{"compound": "tetragonal RhCu₅Au₄", "space_group": "P4/mmm", "method": "r2SCAN", "shear modulus [GPa]": 38.2, "Young's modulus [GPa]": 106, "Poisson ratio": 0.39, "density [g/cm³]": 14.2, "hydrostatic bulk modulus [GPa]": 166, "universal anisotropy index": 3.3}
{"compound": "K4Mg3MnF12", "space_group": "Im-3m", "method": "r²SCAN+U", "shear modulus [GPa]": 45.1, "Young's modulus [GPa]": 113, "Poisson ratio": 0.25, "density [g/cm³]": 3.24, "hydrostatic bulk modulus [GPa]": 76.1, "universal anisotropy index": 0.05}
{"compound": "orthorhombic Pr₄O₄Se₃", "space_group": "Amm2", "expt.": "Pr4O4Se3 (phase not stated): density = 6.48 g/cm³ (X-ray density)", "method": "r2SCAN", "shear modulus [GPa]": 34.0, "Young's modulus [GPa]": 89.9, "Poisson ratio": 0.32, "density [g/cm³]": 6.32, "hydrostatic bulk modulus [GPa]": 84.6, "universal anisotropy index": 2.9}
{"compound": "monoclinic AgCrF₄", "space_group": "P2₁/c", "method": "r²SCAN+U", "shear modulus [GPa]": 27.2, "Young's modulus [GPa]": 71.2, "Poisson ratio": 0.31, "density [g/cm³]": 5.08, "hydrostatic bulk modulus [GPa]": 53.6, "universal anisotropy index": 2.5}
{"compound": "tetragonal Y₅Ni₂Te", "space_group": "I4/mcm", "method": "r2SCAN", "shear modulus [GPa]": 22.7, "Young's modulus [GPa]": 60.9, "Poisson ratio": 0.34, "density [g/cm³]": 5.84, "hydrostatic bulk modulus [GPa]": 63.9, "universal anisotropy index": 0.96}
{"compound": "orthorhombic V₆CrNi", "space_group": "Cmmm", "method": "r2SCAN", "shear modulus [GPa]": 57.6, "Young's modulus [GPa]": 158, "Poisson ratio": 0.37, "density [g/cm³]": 6.89, "hydrostatic bulk modulus [GPa]": 199, "universal anisotropy index": 1.2}
{"compound": "tetragonal SrAuIn₅", "space_group": "P4/mmm", "method": "r2SCAN", "shear modulus [GPa]": 17.7, "Young's modulus [GPa]": 47.4, "Poisson ratio": 0.34, "density [g/cm³]": 7.82, "hydrostatic bulk modulus [GPa]": 48.8, "universal anisotropy index": 0.67}
{"compound": "tetragonal Ta₂Nb₂Mn", "space_group": "I4/mmm", "method": "r2SCAN", "shear modulus [GPa]": 70.7, "Young's modulus [GPa]": 190, "Poisson ratio": 0.34, "density [g/cm³]": 12.2, "hydrostatic bulk modulus [GPa]": 203, "universal anisotropy index": 0.18}
{"compound": "orthorhombic TmAl", "space_group": "Pbcm", "expt.": "TmAl (phase not stated): density = 7.215 g/cm³ (X-ray density)", "method": "r2SCAN", "shear modulus [GPa]": 49.8, "Young's modulus [GPa]": 121, "Poisson ratio": 0.22, "density [g/cm³]": 7.28, "hydrostatic bulk modulus [GPa]": 71.7, "universal anisotropy index": 0.16}
{"compound": "tetragonal ScPtIn₅", "space_group": "P4/mmm", "method": "r2SCAN", "shear modulus [GPa]": 23.5, "Young's modulus [GPa]": 64.0, "Poisson ratio": 0.36, "density [g/cm³]": 8.64, "hydrostatic bulk modulus [GPa]": 79.0, "universal anisotropy index": 0.80}
{"compound": "orthorhombic La₂IrS₅", "space_group": "Pbam", "method": "r2SCAN", "shear modulus [GPa]": 38.1, "Young's modulus [GPa]": 98.9, "Poisson ratio": 0.30, "density [g/cm³]": 6.11, "hydrostatic bulk modulus [GPa]": 78.7, "universal anisotropy index": 0.76}
{"compound": "Ca2Ir4PtB4", "space_group": "Fmmm", "method": "r2SCAN", "shear modulus [GPa]": 108, "Young's modulus [GPa]": 273, "Poisson ratio": 0.27, "density [g/cm³]": 11.8, "hydrostatic bulk modulus [GPa]": 192, "universal anisotropy index": 0.33}
{"compound": "triclinic Li₃AlMo₂O₆(AsO₄)₂", "space_group": "P1̄", "method": "r2SCAN", "shear modulus [GPa]": 48.4, "Young's modulus [GPa]": 122, "Poisson ratio": 0.26, "density [g/cm³]": 4.16, "hydrostatic bulk modulus [GPa]": 79.8, "universal anisotropy index": 0.61}
{"compound": "orthorhombic Ba₂Sc₂O₅", "space_group": "Ima2", "method": "r2SCAN", "shear modulus [GPa]": 50.6, "Young's modulus [GPa]": 131, "Poisson ratio": 0.30, "density [g/cm³]": 5.03, "hydrostatic bulk modulus [GPa]": 108, "universal anisotropy index": 0.22}
{"compound": "tetragonal LaB₄", "space_group": "P4/mbm", "expt.": "density = 5.44 g/cm³ (UB4 type, X-ray density)", "method": "r2SCAN", "shear modulus [GPa]": 161, "Young's modulus [GPa]": 368, "Poisson ratio": 0.14, "density [g/cm³]": 5.39, "hydrostatic bulk modulus [GPa]": 173, "universal anisotropy index": 0.03}
{"compound": "rhombohedral Cu₂(SO₄)₃", "space_group": "R3̄", "method": "r2SCAN", "shear modulus [GPa]": 37.2, "Young's modulus [GPa]": 91.9, "Poisson ratio": 0.23, "density [g/cm³]": 3.34, "hydrostatic bulk modulus [GPa]": 57.4, "universal anisotropy index": 0.26}